DFT results

Crystal & Space group & Theory & Result \\
\hline
perovskite TiCdO$_{3}$ & Pnma, No. 62 & r²SCANh & clamped-ion dielectric permittivity ε(∞) 5.85; frequency of the lowest-lying optic mode at the zone centre -81 1/cm; max. Gamma-point phonon frequency (incl. LO/TO splitting) 801 1/cm \\
Al$_{2}$AcN$_{3}$ & Cmc2$_{1}$, No. 36 & DFT-r2SCAN & clamped-ion dielectric permittivity ε(∞) 5.68; frequency of the lowest-lying optic mode at the zone centre 80 1/cm; max. Gamma-point phonon frequency (incl. LO/TO splitting) 823 1/cm; average frequency of the IR-active modes 141 1/cm \\
Mg$_{5}$Sn$_{3}$C$_{2}$N$_{10}$ & R$\bar{3}$m, No. 166 & DFT-r2SCAN & clamped-ion dielectric permittivity ε(∞) 5.02; frequency of the lowest-lying optic mode at the zone centre 14 1/cm; max. Gamma-point phonon frequency (incl. LO/TO splitting) 2300 1/cm \\
NaK$_{2}$SbSeS$_{3}$ & Cmc2$_{1}$, No. 36 & DFT-r2SCAN & clamped-ion dielectric permittivity ε(∞) 4.14 \\
TaCrO$_{4}$ & P$\bar{4}$2$_{1}$m, No. 113 & PBEsol+U & clamped-ion dielectric permittivity ε(∞) 6.09; frequency of the lowest-lying optic mode at the zone centre 133 1/cm; max. Gamma-point phonon frequency (incl. LO/TO splitting) 847 1/cm; lowest polar phonon frequency 133 1/cm; static birefringence 0.9 \\
Ir$_{3}$AgS$_{6}$ & C2/m, No. 12 & DFT-HSE06 & clamped-ion dielectric permittivity ε(∞) 9.14; frequency of the lowest-lying optic mode at the zone centre 40 1/cm; max. Gamma-point phonon frequency (incl. LO/TO splitting) 456 1/cm \\
AlCsO$_{2}$ & I4/mmm, No. 139 & r²SCAN0 & clamped-ion dielectric permittivity ε(∞) 2.73; frequency of the lowest-lying optic mode at the zone centre 59 1/cm; max. Gamma-point phonon frequency (incl. LO/TO splitting) 914 1/cm \\
SrBrF$_{5}$ & P2$_{1}$/m, No. 11 & PBE0 & clamped-ion dielectric permittivity ε(∞) 2.08; frequency of the lowest-lying optic mode at the zone centre 29 1/cm; max. Gamma-point phonon frequency (incl. LO/TO splitting) 665 1/cm \\
Nb$_{3}$Al$_{5}$Ga$_{6}$MgO$_{24}$ & Cm, No. 8 & DFT-r2SCAN & clamped-ion dielectric permittivity ε(∞) 4.10; min. optical phonon freq. 73 1/cm; max. Gamma-point phonon frequency (incl. LO/TO splitting) 886 1/cm; highest principal index of refraction 2.25; max. principal BEC of Nb 11.97 e \\
ReCs$_{3}$O$_{5}$ & P2$_{1}$2$_{1}$2$_{1}$, No. 19 & r²SCAN0 & clamped-ion dielectric permittivity ε(∞) 2.59; frequency of the lowest-lying optic mode at the zone centre 11 1/cm; max. Gamma-point phonon frequency (incl. LO/TO splitting) 921 1/cm \\
NbMgLiO$_{4}$ & Imma, No. 74 & r²SCANh & clamped-ion dielectric permittivity ε(∞) 3.56; frequency of the lowest-lying optic mode at the zone centre -99 1/cm; max. Gamma-point phonon frequency (incl. LO/TO splitting) 815 1/cm \\
Ba$_{2}$HgB$_{2}$O$_{6}$ & Pnnm, No. 58 & r²SCAN0 & clamped-ion dielectric permittivity ε(∞) 2.62; frequency of the lowest-lying optic mode at the zone centre 4 1/cm; max. Gamma-point phonon frequency (incl. LO/TO splitting) 1483 1/cm \\